Pb$_{3}$CdSnTe$_{5}$ (R-3m), R3m ordering, 14% unlike pairs by r2SCAN -> ΔE$_{f}$ -0.44 eV atom⁻¹
Sc$_{2}$PdSi$_{2}$ (C2/m) by MS0 (remark: doubtful: it includes the strain energy of another functional's geometry) -> ΔE$_{f}$ -0.88 eV atom⁻¹
HfTaSnTe6 (P3m1) by rev-vdW-DF2 -> ΔE$_{f}$ -0.37 eV atom⁻¹
ScRhInAl$_{4}$ (P4/mmm) by HSE06 -> ΔE$_{f}$ -0.70 eV atom⁻¹
Ca2PdIr3Ge2P2 (C2) by r2SCAN -> ΔE$_{f}$ -0.82 eV atom⁻¹
C$_{8}$H$_{24}$N$_{6}$NiO$_{4}$ (P-1) by rVV10 -> ΔE$_{f}$ -0.27 eV atom⁻¹
MgZnPb2P4O16 (C2/m) by mBEEF (remark: doubtful: it includes the strain energy of another functional's geometry) -> ΔE$_{f}$ -2.15 eV atom⁻¹
LiZrIrSi (F-43m) by TPSS -> ΔE$_{f}$ -0.79 eV atom⁻¹
Ce2Cu2AlGa5 (Amm2) by PBEsol -> ΔE$_{f}$ -0.46 eV atom⁻¹
CaMg$_{2}$Ir (Cmcm) by HSE06 (remark: doubtful: it includes the strain energy of another functional's geometry) -> ΔE$_{f}$ -0.37 eV atom⁻¹
titanium(IV) nitride (Pnma) by MACE-MPA-0 (machine-learned potential) -> ΔE$_{f}$ -1.39 eV atom⁻¹
La$_{4}$SbTe$_{3}$ (Cmmm) by HSE06 -> ΔE$_{f}$ -1.77 eV atom⁻¹
ordered HgS$_{0.8}$Te$_{0.2}$ (I-4) by TPSS (remark: doubtful: it includes the strain energy of another functional's geometry) -> ΔE$_{f}$ -0.09 eV atom⁻¹
VMo$_{2}$TaTe$_{8}$ (P3m1) by r²SCAN+rVV10 -> ΔE$_{f}$ -0.35 eV atom⁻¹
VNi$_{2}$Ge (P2$_{1}$/m) by SCAN (remark: doubtful: it includes the strain energy of another functional's geometry) -> ΔE$_{f}$ -0.27 eV atom⁻¹
NbVS2Se2 (P-3m1) by LDA (remark: doubtful) -> ΔE$_{f}$ -0.97 eV atom⁻¹